Calculated properties

| Formula | Space group | System | Theory | Magnetic moment [Bohr magnetons per atom] |
|---|---|---|---|---|
| Cr2TiTe2Se2 | Cm | -0.5% uniaxial strain along [100] | r2SCAN | 1.12 |
| MgLa2CrO6 | R-3 | +1.6% biaxial strain in the (0001) plane, other dimensions held | PBEsol | 0.20 |